Computed values

formula	symmetry	functional	result
RbPa2S5	Immm	r2SCAN+rVV10	heat of formation -1.9 eV atom⁻¹
BaHfS$_3$	R-3c	DFT-r2SCAN	V$_{zz}$ at the Ba nucleus 3.49 ×10²¹ V/m²; quadrupole asymmetry parameter for barium 0.00; absolute value of the nuclear quadrupole coupling constant of barium 19.9 MHz; highest pure quadrupole resonance frequency of barium 9.95 MHz; V$_{zz}$ at the Hf nucleus 2.39 ×10²¹ V/m²; quadrupole asymmetry parameter for hafnium 0.00